First-principles data

LaAgZn₂(1 1 0) in Fm3̄m, 12.1 Å thick
functional: DFT (r2SCAN)
density of states within about 0.2 eV of the Fermi level: 0.536 states/eV per atom

Cu₈GaAl₂(1 0 0) in P1̄, 10.6 Å thick
functional: DFT (r2SCAN)
density of states within about 0.2 eV of the Fermi level: 0.322 states/eV per atom